rev-vdW-DF2 gives acac adlayer on mixed Al/Sc-terminated Al3Sc(111) (2.03 nm² cell, acac: acetylacetonate) a work function at an adsorbate density of 2.0 nm⁻² of 3.30 eV, a q_Bader per adsorbate (average, 2.0 nm⁻²) of -2.06 e, a work function at an adsorbate density of 2.5 nm⁻² of 3.25 eV, a q_Bader per adsorbate (average, 2.5 nm⁻²) of -2.12 e, a work function at an adsorbate density of 3.0 nm⁻² of 2.82 eV and a q_Bader per adsorbate (average, 3.0 nm⁻²) of -1.66 e.
r²SCAN+rVV10 gives a free-standing (100) film of 6 cation layers cut from brookite (Pbca) TiO2 (indexed on a 9.2 × 5.4 × 5.1 Å cell, with 3 H2O taken up on each face per 28 Å² cell) (remark: not checked against measurements; some molecules are loosely bound and turn easily; sensitive to the arrangement of H; the k-mesh can miss a band edge) an E_vac − E_VBM averaged over both surfaces of 6.92 eV, an EA (average of both surfaces) of 4.22 eV and a theoretical bandgap (counting any surface states) of 2.7 eV.
HSE06 ΔSCF on r²SCAN+rVV10 geometries gives a Si atom (in a molecule with no bond to the surface; bonded to 2 H and 2 N) of intact adsorbed SiH2(NEt2)2 on amorphous SiO2 with 4.1 OH per nm² (coverage 0.69 per nm²) (remark: its lab check passed, but had no case like this; one small patch, and a learned potential made the glass; the surface is metastable, as it has a lower form) a Si 2p3/2 core-level binding energy (CLBE, from the surface's pre-adsorption vacuum level, aligned to one measured peak) of 106.35 eV and a Si 2p3/2 core-level shift with respect to the substrate line of -2.56 eV.
transition-state theory on rev-vdW-DF2//r²SCAN+rVV10 predicts that the reaction Si-H* + Mo(cht)(CO)3 → Si-Mo(CO)3(cht·H)* (Mo(cht)(CO)3 = tricarbonyl(cycloheptatriene)molybdenum) on H-passivated Si(100)-2×1 with each dimer atom bonded to one H (supercell area 1.18 nm², p_gas = 10 Pa) (remark: this method missed its lab check on sticking probabilities) has an Arrhenius activation energy of the surface reaction starting from the adsorbed state at 250 °C of 0.98 eV, a log10[k(250 °C)/s⁻¹] for the adsorbed precursor state reacting of 3.4, a log10 of the reverse rate constant in s⁻¹ at 250 °C of 7.6 and a log10 of the forward turnover frequency in s⁻¹ at 250 °C, neglecting the reverse reaction of -6.3.